Simulation summary

rev-vdW-DF2 gives F(ads) on Ir(111) predosed with F to 13.6 atoms per nm² (1.03 nm² of surface per periodic cell) a shortest bond from adsorbate F to surface Ir of 1.90 Å.